CrNi₄ (space group I4/m) / LDA / D(E) averaged from about 0.2 eV below to about 0.2 eV above E_F 1.223 states/eV per atom
Al₂BiO₆V (space group R3), on the lattice of ScBiAl2O6 / PBE / D(E) averaged from about 0.2 eV below to about 0.2 eV above E_F 0.541 states/eV per atom / spin polarization near the Fermi level 100 % / maximum local spin moment 1.818 Bohr magnetons
Cd₅S₃Se₂ (space group R-3m) / WC (remark: doubtful) / D(E) averaged from about 0.2 eV below to about 0.2 eV above E_F 0.108 states/eV per atom
LiBi (space group P4/mmm) / r2SCAN+SOC (remark: doubtful) / D(E) averaged from about 0.2 eV below to about 0.2 eV above E_F 0.334 states/eV per atom